r²SCAN predicts that the (11-20) surface of MgCuAs (P3m1) (6.2 Å film) has a calculated smallest direct gap of 0.394 eV. r2SCAN+D4 gives V(Cu)^{0} in Cu2SiSe4 (I-42m, no. 121) (supercell size: 35 atoms) a density of states within about 0.4 eV of the Fermi level of 0.708 states/eV per atom. rev-vdW-DF2 gives AlInSi2S6 (P312, no. 149) a hole mass (harmonic mean over directions) of 1.613 m_e, a shear modulus (Hill average) of 20.76 GPa, a Young's modulus (Hill average) of 52.67 GPa, a highest zone-centre vibration of the computed cell of 583.5 cm⁻¹, an energy of mixing from InSiS3 and AlSiS3 in the P-31m structure of 8.281 meV/atom and a Poisson's ratio (Hill average) of 0.269. HSE06+D3(BJ) predicts that Bi(Sn) in hafnium tin sulfide HfSnS4 (C2/m, no. 12) (site fraction 1/6) (remark: doubtful: it includes the strain energy of another functional's geometry) has a substitution energy of 1.54 eV. PET-OMAD-S (machine-learned potential) predicts that B(Be) in beryllium silver tin selenide BeAg2SnSe4 (I-42m, no. 121) (site fraction 1/4) has a substitution energy of 1.81 eV. r²SCAN predicts that a neutral Ca vacancy (next to 6 Au, 2 Ca and 6 Sn) in Ca2Au3Sn2 (C2/m) (42-atom cell) has a density of states within about 0.4 eV of the Fermi level of 0.334 states/eV per atom. HSE predicts that V(Se)^{0} (site 3 of 6) in a sheet of In4Se3S (supercell size: 32 atoms) (remark: doubtful) has an electron affinity of 4.74 eV. r2SCAN+rVV10 gives Co(Nb) in A15 triniobium aluminide (Pm-3n, no. 223) (site fraction 1/24) a density of states within about 0.4 eV of the Fermi level of 1.073 states/eV per atom. r²SCAN gives a (100)-oriented surface of strontium silver gallium sulfide SrAg2GaS4 (I-42m, no. 121) (13.5 Å thick film) a work function of 6.18 eV. HSE predicts that a sheet of MgPSe3 has an electron affinity of 3.52 eV. GGA-PBEsol gives Ag(Zn) in wurtzite zinc selenide (P63mc, no. 186) (site fraction 1/18) (remark: doubtful) a net spin moment of the cell of 0.205 μB and a largest spin moment on one atom of 0.028 μB. HSE predicts that the (010) intermetallic CoCu3 surface (C2/m, no. 12) (4.9 Å thick film) (remark: doubtful) has a spin polarisation near the Fermi level of -0.62 %. r²SCAN predicts that the (110) surface of MgPtPdAl (F-43m) (17.4 Å film) has a surface energy of 1.24 J/m². r²SCAN predicts that intermetallic RuRh2Co2 (P3m1, no. 156) has a lattice constant a of 2.651 Å and a lattice constant c of 20.86 Å. HSE gives Ag substituting for Pd in BaPdCl4 (Pbcn) (1 in 4) a calculated widest gap near the Fermi level of 2.244 eV, a calculated gap between filled and empty levels of 1.656 eV, a net spin moment of the cell of 1 μB and a largest spin moment on one atom of 0.401 μB. HSE gives a (100)-oriented surface of lanthanum ruthenium germanide LaRu2Ge2 (I4/mmm, no. 139) (6.4 Å thick film) (remark: doubtful: it includes the strain energy of another functional's geometry) a surface energy of 2.00 J/m².